Computed values

compound, system, theory, remark, result
"aqueous cleavage of the Ga-O bond of Ga(OH)2(H2O)-OSn(OH)3 (a cluster model of an oxide of In, Ga, Zn or Sn, such as IGZO or ITO) by HF with H3O⁺", "1 M pre-complexed etchant, +3 explicit H2O, new metal-ligand bond forms first", PBE0-D3(BJ)/SMD//B3LYP-D4, "this method missed its lab check; the change with temperature is unreliable; the metal has fewer neighbors than in many solids, so may react far more easily than its film; the metal may hold too few waters; ωB97M-V's barriers on metals are below measured ones; forms with a further bridge, which can be much lower, were left out", log10 of the reaction rate per bond in 1/s from the Eyring equation at 80 °C with the preassociated etchant complex at 1 M 9.1
clean molybdenum (110) surface, "reaction MoCl5 → MoCl4* + Cl* at a full inhibitor layer of phenol (bound by phenol → C6H5O* + ½ H2; 2.6 per nm²), lateral cell area 1.54 nm², under 10 Pa of gas", transition-state theory on r²SCAN+rVV10, not checked against measurements; each molecule is taken to wait as the bound ion; with estimated vibrations, log10(k_rev/s⁻¹) at 400 °C 12.1